DFT results

Ta₃B₄ (Immm, orthorhombic), Fe_Ta (7-fold site), substituted fraction x = 1/15 by HSE06 hybrid DFT (remark: doubtful: it includes the strain energy of another functional's geometry) => substitution energy E_sub 1.87 eV